{"compound": "Y6SbTe5", "space_group": "#12", "method": "r2SCAN+rVV10", "average Y Bader charge [e]": 1.65, "average Sb Bader charge [e]": -1.99, "average Te Bader charge [e]": -1.58}
{"compound": "intermetallic LaCoGa3", "space_group": "#107", "method": "r2SCAN", "average La Bader charge [e]": 1.49, "average Co Bader charge [e]": -0.48, "average Ga Bader charge [e]": -0.33}
{"compound": "rubidium barium tantalum sulfide RbBaTaS4", "space_group": "#62", "method": "r2SCAN+rVV10", "average Rb Bader charge [e]": 0.84, "average Ba Bader charge [e]": 1.54, "average Ta Bader charge [e]": 2.05, "average S Bader charge [e]": -1.11}
{"compound": "titanium tin phosphide Ti5Sn3P", "space_group": "#193", "method": "r2SCAN", "average Ti Bader charge [e]": 1.15, "average Sn Bader charge [e]": -1.41, "average P Bader charge [e]": -1.52}
{"compound": "Ce2Cl5F2", "space_group": "Cmmm", "method": "r2SCAN+U", "average Ce Bader charge [e]": 2.35, "average Cl Bader charge [e]": -0.64, "average F Bader charge [e]": -0.75}
{"compound": "holmium cobalt carbide HoCoC2", "space_group": "#38", "method": "r2SCAN", "average Ho Bader charge [e]": 1.81, "average Co Bader charge [e]": 0.13, "average C Bader charge [e]": -0.97}
{"compound": "Ti3AsTe3", "space_group": "#176", "method": "r2SCAN+rVV10", "average Ti Bader charge [e]": 1.40, "average As Bader charge [e]": -1.46, "average Te Bader charge [e]": -0.92}
{"compound": "intermetallic MnCo", "space_group": "#25", "method": "r2SCAN", "average Mn Bader charge [e]": 0.29, "average Co Bader charge [e]": -0.29}
{"compound": "hafnium zirconium ruthenium boride Hf2ZrRu5B2", "space_group": "#127", "method": "r2SCAN", "average Hf Bader charge [e]": 1.72, "average Zr Bader charge [e]": 1.48, "average Ru Bader charge [e]": -0.86, "average B Bader charge [e]": -0.31}
{"compound": "Gd2W2O7", "space_group": "I41/a", "method": "r2SCAN+U", "average Gd Bader charge [e]": 2.19, "average W Bader charge [e]": 2.50, "average O Bader charge [e]": -1.34}
{"compound": "CuRb2Br2Cl2", "space_group": "#64", "method": "r2SCAN+U+rVV10", "average Rb Bader charge [e]": 0.86, "average Cu Bader charge [e]": 0.93, "average Br Bader charge [e]": -0.65, "average Cl Bader charge [e]": -0.67}
{"compound": "Li2TlMnCl8", "space_group": "P-1", "method": "r2SCAN+U", "average Li Bader charge [e]": 0.92, "average Tl Bader charge [e]": 1.41, "average Mn Bader charge [e]": 1.62, "average Cl Bader charge [e]": -0.61}
{"compound": "V2TbK2RbO8", "space_group": "#164", "method": "r2SCAN", "average Rb Bader charge [e]": 0.89, "average K Bader charge [e]": 0.86, "average Tb Bader charge [e]": 2.24, "average V Bader charge [e]": 2.24, "average O Bader charge [e]": -1.17}
{"compound": "cesium hafnium molybdenum oxide Cs8HfMo6O24", "space_group": "#12", "method": "r2SCAN", "average Cs Bader charge [e]": 0.90, "average Hf Bader charge [e]": 2.79, "average Mo Bader charge [e]": 2.68, "average O Bader charge [e]": -1.09}
{"compound": "intermetallic Zr3Ru2Ga4", "space_group": "#12", "method": "r2SCAN", "average Zr Bader charge [e]": 1.51, "average Ru Bader charge [e]": -1.12, "average Ga Bader charge [e]": -0.57}
{"compound": "NbCuO3Cl", "space_group": "#2", "method": "r2SCAN+U", "average Cu Bader charge [e]": 1.22, "average Nb Bader charge [e]": 2.79, "average O Bader charge [e]": -1.13, "average Cl Bader charge [e]": -0.61}